Computed values

Crystal, Space group, System, Theory, Result, measured
Hf3C2Sb, P63/mmc, -, DFT-r2SCAN, D_calc 12.04 g/cm3; E_hull (compound itself excluded from the hull) 4 meV/atom; atomization energy per atom 7.07 eV per atom; density of states at the Fermi energy 0.32 per eV per atom, -
Fe3Pt4Ga, P4/mmm, -, DFT-r2SCAN, D_calc 14.97 g/cm3; E_hull (compound itself excluded from the hull) 24 meV/atom; atomization energy per atom 5.35 eV per atom; density of states at the Fermi energy 0.48 per eV per atom, -
Yb5Si3, I4/mcm, -, DFT-r2SCAN, D_calc 8.10 g/cm3; E_hull (compound itself excluded from the hull) -28 meV/atom; atomization energy per atom 3.68 eV per atom; density of states at the Fermi energy 1.51 per eV per atom, Yb5Si3 (P63/mcm): density 8.682 g/cm³ (X-ray)
Ti4CO, Imma, -, DFT-r2SCAN, D_calc 4.83 g/cm3; E_hull (compound itself excluded from the hull) 79 meV/atom; atomization energy per atom 6.17 eV per atom; density of states at the Fermi energy 0.59 per eV per atom, -
Zr2Ni3, Cmcm, -, DFT-r2SCAN, D_calc 7.91 g/cm3; E_hull (compound itself excluded from the hull) 92 meV/atom; atomization energy per atom 5.43 eV per atom; density of states at the Fermi energy 0.55 per eV per atom, Zr2Ni3 (amorphous): density 7.81 g/cm³
K2BeSe2, Ibam, -, r2SCAN+rVV10, D_calc 3.11 g/cm3; E_hull (compound itself excluded from the hull) -49 meV/atom; atomization energy per atom 3.47 eV per atom, -
gallium(III) selenide (Ga2Se3), C2/c, -, DFT-r2SCAN, D_calc 4.77 g/cm3; E_hull (compound itself excluded from the hull) 53 meV/atom; atomization energy per atom 3.30 eV per atom, Ga2Se3 (phase not stated): cohesive energy 3.37 eV per atom (heats of formation)
NaAlTe3, P21/c, -, r2SCAN+rVV10, D_calc 4.23 g/cm3; E_hull (compound itself excluded from the hull) 41 meV/atom; atomization energy per atom 3.10 eV per atom, -
Zr2Au3, P4/nmm, -, r2SCAN+rVV10, D_calc 13.53 g/cm3; atomization energy per atom 5.31 eV per atom; density of states at the Fermi energy 0.41 per eV per atom, -
MnAl6, Cmcm, -, DFT-r2SCAN, D_calc 3.39 g/cm3; E_hull (compound itself excluded from the hull) 16 meV/atom; atomization energy per atom 3.66 eV per atom; density of states at the Fermi energy 0.30 per eV per atom, density 3.307 g/cm³ (X-ray)
PbTm2S4, Pnma, -, DFT-r2SCAN, D_calc 6.71 g/cm3; E_hull (compound itself excluded from the hull) -9 meV/atom, -
ordered CdTe0.2Se0.8, Imm2, -, r2SCAN+rVV10, D_calc 5.65 g/cm3; E_hull (compound itself excluded from the hull) 7 meV/atom; atomization energy per atom 2.67 eV per atom, -
BaNd2NiO5, Immm, -, DFT-r2SCAN, D_calc 7.03 g/cm3; E_hull (compound itself excluded from the hull) -4 meV/atom, -
phosphorus trioxide (P4O6), Fd-3m, spin polarisation off, DFT-r2SCAN, D_calc 1.96 g/cm3; atomization energy per atom 4.66 eV per atom, "P4O6 (P21/m): density 2.135 g/cm³ (294 K, dilatometry), cohesive energy 4393.7 kJ/mol, or 4.5538 eV per atom (298 K)"
CaLa3Te4, Cmmm, -, DFT (LDA), D_calc 6.40 g/cm3; E_hull (compound itself excluded from the hull) 21 meV/atom; density of states at the Fermi energy 0.55 per eV per atom, -
TiCu3Al, P21/m, -, DFT-r2SCAN, D_calc 6.68 g/cm3; E_hull (compound itself excluded from the hull) 92 meV/atom; atomization energy per atom 4.17 eV per atom; density of states at the Fermi energy 0.50 per eV per atom, -
Ca4Zn3Al, Pmm2, -, DFT-r2SCAN, D_calc 3.01 g/cm3; E_hull (compound itself excluded from the hull) 26 meV/atom; atomization energy per atom 2.29 eV per atom; density of states at the Fermi energy 0.72 per eV per atom, -
magnesium indium telluride (MgIn2Te4), I-4, -, r2SCAN+rVV10, D_calc 5.14 g/cm3; E_hull (compound itself excluded from the hull) -11 meV/atom; atomization energy per atom 3.03 eV per atom, "MgIn2Te4 (β-Cu2HgI4 type, I-42m): density 5.39 g/cm³"
Zr8Mo15O60(SO4), Cm, -, rev-vdW-DF2, D_calc 3.74 g/cm3; E_hull (compound itself excluded from the hull) 15 meV/atom, -
Nb2AlC MAX phase, -, -, DFT-PBEsol, D_calc 6.51 g/cm3; E_hull (compound itself excluded from the hull) -22 meV/atom; density of states at the Fermi energy 0.42 per eV per atom, density 6.34 g/cm³ (polycrystal)
ordered K0.5Li0.5F, C2/c, -, r2SCAN+rVV10, D_calc 2.52 g/cm3; E_hull (compound itself excluded from the hull) 34 meV/atom; atomization energy per atom 4.13 eV per atom, -
Ba3GeO5, P4/ncc, -, DFT-r2SCAN, D_calc 5.96 g/cm3; E_hull (compound itself excluded from the hull) -12 meV/atom; atomization energy per atom 5.43 eV per atom, Ba3GeO5 (tetragonal): density 5.79 g/cm³
CrB-type scandium monosilicide, Cmcm, -, DFT-r2SCAN, D_calc 3.35 g/cm3; E_hull (compound itself excluded from the hull) -78 meV/atom; atomization energy per atom 5.22 eV per atom; density of states at the Fermi energy 0.49 per eV per atom, density 3.363 g/cm³ (X-ray)
orthorhombic silver indium sulfide, -, -, DFT-r2SCAN, D_calc 4.83 g/cm3; E_hull (compound itself excluded from the hull) -31 meV/atom; atomization energy per atom 3.36 eV per atom, "AgInS2 (chalcopyrite, I-42d): density 5 g/cm³ (X-ray)"
YZrSn, P4/nmm, -, DFT-PBEsol, D_calc 6.54 g/cm3; E_hull (compound itself excluded from the hull) -2 meV/atom; density of states at the Fermi energy 0.90 per eV per atom, -
Sc3Hf2N4, C2/m, -, DFT-r2SCAN, D_calc 7.89 g/cm3; E_hull (compound itself excluded from the hull) 76 meV/atom; atomization energy per atom 6.75 eV per atom; density of states at the Fermi energy 0.31 per eV per atom, -
CdGa4As4S, R3m, -, r2SCAN+rVV10, D_calc 5.23 g/cm3; E_hull (compound itself excluded from the hull) 7 meV/atom; atomization energy per atom 3.38 eV per atom, -
Ta3SnC, Cmcm, -, DFT-r2SCAN, D_calc 13.93 g/cm3; E_hull (compound itself excluded from the hull) 128 meV/atom; atomization energy per atom 7.26 eV per atom; density of states at the Fermi energy 0.51 per eV per atom, -
CaPbTe2, R-3m, -, optB86b-vdW, D_calc 6.25 g/cm3; E_hull (compound itself excluded from the hull) 25 meV/atom, -
ordered CdTe0.25S0.75, P-43m, -, r2SCAN+rVV10, D_calc 5.13 g/cm3; E_hull (compound itself excluded from the hull) 33 meV/atom; atomization energy per atom 2.82 eV per atom, -
nickel disilicide (NiSi2), Fm-3m, -, DFT-r2SCAN, D_calc 4.89 g/cm3; E_hull (compound itself excluded from the hull) -30 meV/atom; atomization energy per atom 5.01 eV per atom; density of states at the Fermi energy 0.27 per eV per atom, "density 4.83 g/cm³ (cubic, 298 K)"
Pd15VSe32, P-1, -, DFT-r2SCAN, D_calc 6.87 g/cm3; E_hull (compound itself excluded from the hull) 28 meV/atom; atomization energy per atom 3.39 eV per atom; density of states at the Fermi energy 0.00 per eV per atom, -